Simulation summary

Compound & Symmetry & Case & Theory & Remark & Result \\
\hline
ordered YCI$_{0.5}$Br$_{0.5}$ & - & Te substitutional on Br (Te$_{Br}$) in a sheet, 1 in 4 & GGA-PBE & - & a 3.888 Å; unit-cell parameter b 7.179 Å; distance between the outermost atomic planes 6.995 Å; average of the 3 shortest interatomic distances from the doping site 3.015 Å; relative change in area per atom 0.970 % \\
TaWN$_2$ & #25 & - & r²SCAN+rVV10 & - & DOS within ~0.4 eV of E$_F$ 0.380 states/eV per atom \\
VSiC$_2$ & #156 & neutral vanadium vacancy (Vac$_{V}$) (site 1 of 2), 32-atom cell, from the pure elements & GGA-PBE & doubtful: it includes the strain energy of another functional's geometry & formation energy E$_f$ 4.2 eV \\
ordered Ba$_3$Si$_{0.5}$Ge$_{0.5}$I$_2$ & #43 & - & GGA-PBE & - & formation energy -1.3 eV/atom \\
Cu2ScGaO4 & P-3m1 & Cd substituting for Sc, 1 in 4 & GGA-PBE & - & substitutional energy 7.2 eV \\
Ga2PSb & P3m1 & (11-20) surface, 8.1 Å film & GGA-PBEsol & - & calculated E$_g$ 1.0 eV \\
HfSi2GeO8 & P-1 & - & TPSS & doubtful: it includes the strain energy of another functional's geometry & enthalpy of mixing ΔH$_{mix}$ from the C2/m end members Hf$_3$GeO$_8$ and Si$_3$GeO$_8$ 77.22 meV atom⁻¹ \\
ZrSi2-type hafnium disilicide (001) & - & 7.3 Å film & GGA-PBEsol & - & γ$_{surf}$ 1.7 J/m2 \\
HfVO$_4$ (001) & #14 & 5.1 Å film & GGA-PBEsol & - & IP 4.5 eV \\
TaPbS2 & P63/mmc & neutral Pb-on-S antisite, 32-atom cell, from the pure elements & GGA-PBE & doubtful: it includes the strain energy of another functional's geometry & formation energy E$_f$ 4.1 eV \\
YScCl$_6$ & #146 & - & PET-OMAD-S+D3(BJ) (machine-learned potential) & - & lowest zone-center optical phonon frequency (negative if imaginary) 60.25 cm-1 \\
Cr3Se4 & C2/m & (001) surface, 16.8 Å film & LDA & - & net magnetic moment μ 1.4 μB per atom \\
monoclinic indium monoselenide & - & - & rev-vdW-DF2 & - & V/N 27 Å3/atom \\
InSb (indium antimonide) & - & neutral interstitial Li atom (Li$_{i}$), 32-atom cell, Sb-rich & revTPSS & doubtful & formation energy E$_f$ -0.5 eV \\
Mn$_2$PAsS$_6$ & #8 & free-standing 2D crystal, 1 layer & rev-vdW-DF2 & - & net magnetic moment μ 0.4 μB per atom \\
Ga$_4$Al$_2$As$_5$P & #1 & - & MS2 & - & conduction-band effective mass 0.19 m0 \\
Mn$_3$Ge (111) & #221 & 8.3 Å film & GGA-PBEsol & doubtful & net magnetic moment μ 1.3 μB per atom \\
TiSnS3Se & P3m1 & - & HSE06 & - & calculated widest gap in the density of states around E$_F$ 0.469 eV; calculated energy gap between occupied and unoccupied states 0.469 eV \\
HfSnS$_4$ (110) & #74 & 10.3 Å film & GGA-PBEsol & - & IP 6.2 eV \\
ordered SnTe$_{0.25}$Se$_{0.75}$ & #221 & - & PET-MAD-S 1.6 (machine-learned potential) & - & formation energy -0.4 eV/atom \\
GaAlSbBi & #160 & - & MACE-MPA-0 (machine-learned potential) & - & lowest zone-center optical phonon frequency (negative if imaginary) 47.35 cm-1 \\
TiWN$_2$ & #8 & neutral antisite W on the Ti sublattice (W$_{Ti}$) (site 2 of 2), 24-atom cell, from the pure elements & MS2 & doubtful: it includes the strain energy of another functional's geometry & formation energy E$_f$ 2.7 eV \\
W2MoS3Se3 & Cm & - & MACE-MPA-0+D3(BJ) (machine-learned potential) & without LO-TO splitting & maximum zone-center phonon frequency (no LO-TO splitting) 430 cm-1 \\
ZnSiO3 & Cm & neutral Si vacancy (5-fold site), 30-atom cell & r²SCAN & - & total magnetic moment per cell 4 Bohr magnetons; largest on-site spin moment 0.533 Bohr magnetons \\